r²SCAN predicts that an atomically thin sheet of PbSeO3 has a calculated band gap of 4.32 eV.
r²SCAN predicts that the (11-20) surface of BaCeO2F2 [R3m, no. 160] (film 4.1 angstroms in thickness) has a calculated band gap of 2.37 eV.